Calculated properties

Rb2NiF5 (P4/mmm), alternating spin-up and spin-down (100) planes | GGA-PBEsol | net magnetization 0.00 μB per atom